DFT results

formula & symmetry & case & method & remark & result \\
\hline
TiAlN$_2$ & I4$_1$/amd & one C atom captured by the Al monovacancy, C coordination: 1 N, host N off-site & DFT (r2SCAN) & not checked against measurements; a site further from the vacancy may bind it more; the lone vacancy reconstructs, with one Ti atom moved from its own site to a site of Al & binding energy of interstitial C to the vacancy (positive if they attract, without zero-point energy) -0.05 eV; binding energy of interstitial C to the vacancy (positive if they attract, with zero-point energy) -0.04 eV \\
platinum dialuminide & Fm$\bar{3}$m & one C atom captured by the Pt monovacancy, C adjacent to 8 Al & RPBE on rescaled r2SCAN geometries & not checked against measurements; the lowest interstitial has a host atom off its site, which may take a high barrier to reach; in the undisturbed crystal it would dissolve less, bind to vacancies more strongly and perhaps move faster & binding energy of interstitial C to the vacancy (positive if they attract, without zero-point energy) 2.07 eV; binding energy of interstitial C to the vacancy (positive if they attract, with zero-point energy from r2SCAN) 2.12 eV \\
HfN & Fm-3m & C trapped at a vacancy of Hf, C next to 1 N, host N displaced off the lattice sites & DFT (r2SCAN) & not checked against measurements & binding energy of interstitial C to the vacancy (positive if they attract, without zero-point energy) 0.67 eV; binding energy of interstitial C to the vacancy (positive if they attract, with zero-point energy) 0.64 eV \\
palladium silicide & P$\bar{6}$2m & one C atom captured by the Pd monovacancy, lowest-energy Pd site, C coordinated by 2 Si and 2 Pd & r2SCAN+rVV10 on rescaled r2SCAN geometries & not checked against measurements & binding energy of interstitial C to the vacancy (positive if they attract, without zero-point energy) 0.24 eV; binding energy of interstitial C to the vacancy (positive if they attract, with zero-point energy from r2SCAN) 0.24 eV \\
elemental silver & Fm$\bar{3}$m & vacancy-trapped carbon, C adjacent to 6 Ag & r2SCAN+rVV10 on rescaled r2SCAN geometries & not checked against measurements; a site further from the vacancy may bind it more & binding energy of interstitial C to the vacancy (positive if they attract, without zero-point energy) 0.05 eV; binding energy of interstitial C to the vacancy (positive if they attract, with zero-point energy from r2SCAN) 0.05 eV \\